First-principles data

At the PBEsol level, the band of the scissor of OH2 bonded to Hf (3 modes per cell) on hydroxyl-terminated monoclinic HfO2(-111) with 2.3 terminal and 2.3 bridged OH per nm² plus 2.3 coadsorbed H2O per nm² (in-plane cell area of 1.3 nm²) (remark: not checked against measurements; rough, from few k-points) shows an infrared band strength per cell, summed over the two in-plane axes of 220 km/mol. At the r2SCAN+rVV10 level, the band of the symmetric Si-H stretch of SiH3 bonded to Ge (2 modes per cell) at the reacting site after the step Si2H6(g) → SiH3* + SiH3* (at two bonded surface atoms (bare Ge and bare Ge)) on Si(110) with adsorbed H covering the rest of the surface (in-plane cell area of 1.3 nm²) (remark: not checked against measurements; this method's intensities are noisy on Si and Ge, and weak ones by twofold or more; the product may have lower forms) shows an IR band intensity per simulation cell (electric field along the surface normal) of 43 km/mol. At the PBEsol level, the band of the bend of CH bonded to two C and Hf (mixed with the C-C stretch of CH bonded to two C and Hf; the highest in wavenumber of 6 such; 2 modes per cell) at the reacting site after the step O-H* + HfCp(NMe2)3 → O-Hf(C5H5)(NMe2)2* + HNMe2 on (101) surface of α-cristobalite SiO2 with 4.9 Q³ silanols/nm² (in-plane cell area of 1.6 nm²) (remark: not checked against measurements; the product may have lower forms) shows an IR band intensity per simulation cell (electric field along the surface normal) of 2.1 km/mol. According to PBEsol, the band of the umbrella of NH3 bonded to Al (3 modes per cell) on AlN(0001) with NH3 on one quarter of the topmost Al atoms and NH2 on all the others (in-plane cell area of 1.0 nm²) (remark: not checked against measurements; the slab has an unscreened polarization field; rough, from few k-points) has an infrared band strength per cell, summed over the two in-plane axes of 42 km/mol. At the rev-vdW-DF2 level, the band of the O-H stretch of hydrogen-bonded OH bonded to two Al (7 modes per cell) on hydroxyl-terminated α-Al2O3(0001) (15.3 μ-OH/nm²) (in-plane cell area of 1.4 nm²) (remark: not checked against measurements) shows an IR band intensity per simulation cell (electric field along the surface normal) of 1.9 km/mol. At the r2SCAN+rVV10 level, the band of the bend of CH bonded to two C and Hf (the 4th highest in wavenumber of 5 such; 2 modes per cell) at the reacting site after the step N-H* + HfCp(NMe2)3 → N-Hf(C5H5)(NMe2)2* + HNMe2 on β-Si3N4(0001) with 6.0 NH2 and 6.0 NH per nm² (1.5 nm² cell) (remark: not checked against measurements; the product may have lower forms) shows an IR band intensity per simulation cell (electric field along the surface normal) of 4.2 km/mol. According to r2SCAN+rVV10, the band of the bend of GeH bonded to three Ge (4 modes per cell) at the reacting site after the step PH3(g) → PH2* + H* (at two bonded surface atoms (bare Ge and bare Ge)) on Ge(110) with adsorbed H covering the rest of the surface (in-plane cell area of 1.4 nm²) (remark: not checked against measurements; this method's intensities are noisy on Si and Ge, and weak ones by twofold or more; the product may have lower forms) has an IR band intensity per simulation cell (electric field along the surface normal) of 1.9 km/mol. According to r2SCAN+rVV10, the band of the bend of OH bonded to two Sn (the higher in wavenumber of 2 such; 6 modes per cell) on hydroxylated rutile SnO2(110), with 4.7 terminal OH and 4.7 bridging OH per nm² (in-plane cell area of 1.3 nm²) (remark: not checked against measurements) has an IR band intensity per simulation cell (electric field along the surface normal) of 6.4 km/mol.